Simulation summary

ZrGe2 in Cmcm, (010) surface, 7.4 Å film by DFT (PBEsol) => DOS within ~0.2 eV of EF 0.471 states/eV per atom
Al1 Be2 Ga1 Ir4 in R-3m by DFT-LDA (remark: doubtful: the average over energy may be far from the value at the Fermi level itself, and can even change the other way) => DOS within ~0.4 eV of EF 0.313 states/eV per atom
B1 TaC by DFT (PBEsol) => lattice constant a 4.443 Å, density ρ 14.61 g/cm³, mean NN distance 2.222 Å, shortest interatomic distance d_min 2.222 Å [lab value: a = 4.455 Å (face-centred cubic), density 14.5 g/cm³ (NaCl type, X-ray density)]
InAl2AsBi2 in Cm, (010) surface, 4.5 Å film by SevenNet-0 (machine-learned potential) => specific surface energy 0.31 J/m2
3R-WS2 in R3m, sheet, 2 layers by PBE0@PBE (remark: doubtful) => CBM depth below vacuum 3.22 eV
As1 Ge5 P5 Si1 in Cm, freestanding sheet, 1 layer by PBEsol+D3(BJ) (remark: doubtful) => CBM depth below vacuum 4.13 eV
LiC6 in P6/mmm, (10-10) surface, 11.2 Å film by DFT (PBE) => mean NN distance 1.516 Å, distance between the top and bottom atomic planes of the slab 9.860 Å, shortest interatomic distance d_min 1.301 Å
Ge5 S1 Se1 Te3 in Cm, (010) facet, 4.1 Å film by DFT (PBE) => ionisation energy 4.86 eV